Q: What does harmonic transition-state theory on optB88-vdW//rev-vdW-DF2 give for the reaction TiCpCl2* → TiCpCl* + Cl* on Si-terminated C54-TiSi2(111) (remark: the same calculation in rev-vdW-DF2 missed its lab check on barriers)?
A: The log10 of the rate constant of the forward reaction in s⁻¹ at 200 °C is 9.5, the log10 of the rate constant of the forward reaction in s⁻¹ at 300 °C is 10.0, the log10 of the rate constant of the forward reaction in s⁻¹ at 400 °C is 10.3 and the log10(k_rev/s⁻¹) at 300 °C, per site at unit coverages is 10.5.

Q: What does ωB97M-V//ωB97X-D3(BJ) give for the gas-phase dissociative electron attachment e⁻ + Ta(tBu)Cl4 → TaCl4⁻ + tBu (remark: not checked against measurements; a ground state's spin is unsure)?
A: The 0 K thermochemical limit for the reaction is -0.09 eV.

Q: What does harmonic transition-state theory on r2SCAN+rVV10//rev-vdW-DF2 give for CHOH* → HCO* + H* on Al/Ir-terminated IrAl(110) (remark: the same calculation in rev-vdW-DF2 missed its lab check on barriers)?
A: The log10 of the rate constant of the forward reaction in s⁻¹ at 200 °C is 9.9, the log10 of the rate constant of the forward reaction in s⁻¹ at 300 °C is 10.5, the log10 of the rate constant of the forward reaction in s⁻¹ at 400 °C is 10.9 and the log10(k_rev/s⁻¹) at 300 °C, per site at unit coverages is 3.5.

Q: What does r2SCAN+SOC + Boltzmann transport with a constant mean free path give for La3Se4 (space group I-43d, No. 220) (geometry optimized at the r²SCAN level) (remark: the same calculation in r2SCAN missed its lab check; without dispersion, so weakly bound layers or chains may lie too far apart)?
A: The ordinary low-field Hall coefficient RH at 295 K (negative for electrons) is -9.85 ×10⁻¹⁰ m³/C.

Q: What does r2SCAN-D4/SMD//B3LYP-D4 give for HF + Zr(OH)3(OZr(OH)3) → ZrF(OH)3 + Zr(OH)4 (in water) (1 mol dm⁻³ in pure water, undissociated forms, no explicit solvent) (remark: checked against only a few measurements; the continuum hydrates HF too weakly)?
A: The Gibbs free energy of reaction at 25 °C is -50.2 kJ mol⁻¹.

Q: What does ωB97X-D3(BJ) give for the transition state of the gas-phase ligand exchange Ir(acac)(CO)2 + AlI3 → IrI(CO)2 + Al(acac)I2 (singlet path, step 1 of 2; acac: acetylacetonate)?
A: The imaginary frequency magnitude is 44 1/cm and the q_Hirshfeld (first reactant fragment) is 0.18 e.

Q: What does rev-vdW-DF2//PBE0-D3(BJ) give for the gas-phase reaction Al(CH3)I2 → Al(CH3)I + I (remark: not checked against measurements)?
A: The ΔHr(T = 298 K) is 321.0 kJ mol⁻¹.

Task: estimate the rev-vdW-DF2 result for SiH2Cl adsorbed on Si-terminated NbSi2(10-12) (remark: this method missed its lab check).
Answer: formation energy referenced to gas-phase SiH4, HCl and H2 -1.79 eV

Q: What does r2SCAN give for an In atom (bonded to 6 O at 2.05 to 2.25 Å) in amorphous InGaZnO4 generated with a cooling rate of 3 K/ps (defect-free quenched configuration #4) (remark: such values missed their lab check, which had only other elements; a learned potential made the glass)?
A: The ¹¹⁵In nuclear quadrupole coupling constant (C_Q) is 168 MHz and the asymmetry parameter η of the electric field gradient tensor is 0.57.

Task: estimate the HSE06 result for B on Ga's site next to interstitial N in wurtzite GaN (space group P63mc) (charge +1, spin 1, about Cs symmetry, nucleus: N with 1 N at 1.27 Å, 1 B at 1.61 Å and 1 Ga at 2.12 Å, part of the defect and with the most spin).
Answer: p-projected spin magnetization within the atom's PAW sphere 0.568 electrons

Task: estimate the r2SCAN result for the germanium interstitial in Si-I (spin state with total moment 0 μB for defect charge 0 and 1 μB for defect charge -1) (remark: one charge would lose its carrier to a band; such values missed their lab check).
Answer: E(q = 0, Req of q = -1) − E(q = 0, Req of q = 0) 0.05 eV, Huang-Rhys parameter for charge state 0, from the relaxed geometry of charge state -1 2.7, effective vibrational energy ħΩ of the charge 0 state along the 0/-1 configuration coordinate 19 meV, E(q = -1, Req of q = 0) − E(q = -1, Req of q = -1) 0.05 eV, Huang-Rhys parameter for charge state -1, from the relaxed geometry of charge state 0 2.6 and effective vibrational energy ħΩ of the charge -1 state along the 0/-1 configuration coordinate 18 meV

Q: What does r2SCAN-D4//ωB97X-D3(BJ) give for the gas-phase dissociative ionization e⁻ + CoCl2(NHMe2) → CoCl2⁺ + HNMe2 + 2 e⁻ (remark: not checked against measurements)?
A: The 0 K thermochemical limit for the reaction is 11.29 eV.

Q: What does transition-state theory on optB88-vdW//r2SCAN+rVV10 give for the reaction [C5H4N]* + Ru(chd)(CO)3 → [C5H4N]Ru(chd)(CO)2* + CO (Ru(chd)(CO)3 = tricarbonyl(1,3-cyclohexadiene)ruthenium) at a full inhibitor layer of pyridine (bound by pyridine → C5H4N* + ½ H2; 4.5 per nm²) on bare TiN(100) (1.78 nm² cell, gas at 10 Pa) (remark: not checked against measurements; from a constrained structure, not a true saddle; its electronic state is in doubt; the final products' energy is unknown; with estimated vibrations)?
A: The log10 of the net rate per site in s⁻¹ at 150 °C, ignoring competing reactions is -72.2, the log10 of the net rate per site in s⁻¹ at 250 °C, ignoring competing reactions is -58.9 and the log10 of the net rate per site in s⁻¹ at 350 °C, ignoring competing reactions is -49.9.

Task: estimate the HSE06 ΔSCF on r2SCAN+rVV10 geometries result for a surface O atom (bonded to 2 Ti, and to Si of the adsorbate; 0.1 Å above the adsorbate-free surface's top heavy atom) beside the adsorbed product of the step SiMe3(NMe2) → SiMe3* + NMe2* on bare rutile TiO2(110) (coverage 0.87 per nm²) (remark: its lab check passed, but had no case like this; the product may have lower forms).
Answer: binding energy Eb of the oxygen 1s level with respect to the vacuum level of the surface without adsorbates (calibrated to one measured line) 536.58 eV and O 1s CLS relative to the substrate component 0.43 eV

Q: What does PBE0-D3(BJ) give for the gas-phase reaction AlMe2(iPr) → AlHMe2 + propene (remark: the same calculation in ωB97M-V missed its lab check)?
A: The Δ‡H at 298 K (one step) is 116.2 kJ mol⁻¹ and the activation entropy ΔS‡ at T = 298 K and p = 1 bar for a single step is -27 J/(mol K).

Task: estimate the PBE0-D3(BJ)//ωB97X-D3(BJ) result for the gas-phase dissociative ionization e⁻ + GeEt → Ge + C2H5⁺ + 2 e⁻ (remark: not checked against measurements; an atom's spin-orbit lowering may be too small).
Answer: 0 K thermochemical limit for the reaction 10.57 eV

Task: estimate the PBE0-D3(BJ) on r2SCAN+rVV10 geometries result for the reaction Hf-O + H2 → Hf-H + H-O of one molecule with one Hf-O bond in amorphous HfO2 (at one 2.2 Å bond picked as typical, with the attacked Hf bonded to 8 O, and the leaving O to 3 Hf at angles of 103° and 144° to the bond) (remark: a learned potential made the glass; the attacked bond doesn't fully break).
Answer: calculated zone-centre energy gap of the cell at the product geometry 5.66 eV

Task: estimate the ωB97X-D3(BJ) result for the gas-phase ligand-exchange reaction Rh(CH2CHCH2)3 + Al(C2H5)3 → Rh(CH2CHCH2)2(C2H5) + Al(CH2CHCH2)(C2H5)2.
Answer: r(Rh–C) of the reacting bond in the first reactant 2.13 angstrom, Mayer bond order of the reacting Rh-C bond in the first reactant 1.77, Hirshfeld charge of Rh in the first reactant 0.39 e, Al–C interatomic distance for the bond undergoing reaction in the second reactant 1.96 angstrom, Mayer bond order in reactant 2 of the Al–C bond involved in the reaction 1.03 and aluminum partial charge in reactant 2 (Hirshfeld scheme) 0.57 e

Task: estimate the r2SCAN + dilute-defect thermodynamics result for Al2Lu (space group Fd-3m) (0.2 at.% excess Al) (remark: this method missed its lab check on diffusion in compounds; a lower path may exist).
Answer: apparent activation energy for interstitial-mediated diffusion at 300 °C, Lu interstitial, formation plus migration 7.57 eV

Q: What does HISS give for silver at the zinc position in zincite (ZnO) (spin state with total moment 1 μB for defect charge 0 and 0 μB for defect charge -1) (remark: such barriers missed their lab check, and real ones can be far lower)?
A: The classical electron capture barrier at charge 0 from the configuration coordinate diagram is 0.28 eV, the activation barrier for capture of an electron at charge 0, Marcus model is 0.32 eV and the ΔEb for h⁺ capture (Marcus), initial charge state -1 is 0.10 eV.

Q: What does r2SCAN ΔSCF on r2SCAN+rVV10 geometries give for a Mg atom (bonded to 6 C, and to O of the surface) of intact adsorbed MgCp2 on O-precovered Ru(0001) (0.25 ML, hcp sites, 2×2) (coverage = 0.99/nm2) (remark: not checked against measurements; partly dissociated, with a bond stretched by over 18%)?
A: The core-level Mg 2p3/2 binding-energy shift (relative to Mg bonded to 10 C in gaseous MgCp2, after adding the adsorbate-free surface's work function) is -0.80 eV, the initial-state part of the Mg 2p3/2 shift (relative to Mg bonded to 10 C in gaseous MgCp2, after adding the adsorbate-free surface's work function) is 1.34 eV and the final-state (screening) part of the Mg 2p3/2 shift (relative to Mg bonded to 10 C in gaseous MgCp2, after adding the adsorbate-free surface's work function) is -2.14 eV.

Q: What does PBEsol on rescaled r2SCAN geometries give for a neutral aluminum vacancy in RuAl (space group Pm-3m, No. 221) (reconstructed geometry, one Ru leaves its site to form an antisite Ru_Al, μ_Al = μ(pure Al)) (remark: not checked against measurements)?
A: The formation enthalpy is 3.80 eV.

Task: estimate the r2SCAN result for ZrCo3B2 (space group P6/mmm) (r2SCAN structure) (remark: the lattice has imaginary phonons at 295 K in one or more functionals).
Answer: product of bulk resistivity and electron mean free path for current along a, with constant mean free path 22.8 ×10⁻¹⁶ Ω m², product of bulk resistivity and electron mean free path for current along c, with constant mean free path 5.03 ×10⁻¹⁶ Ω m² and resistivity × mean free path (constant MFP, based on direction-averaged conductivity) 10.5 ×10⁻¹⁶ Ω m²

Task: estimate the RPBE//rev-vdW-DF2 result for the reaction SiCl2OH* → SiCl2* + OH* on Ru/Si-terminated CsCl-type RuSi(110).
Answer: activation energy (Ea) relative to the adsorbed reactant state 0.95 eV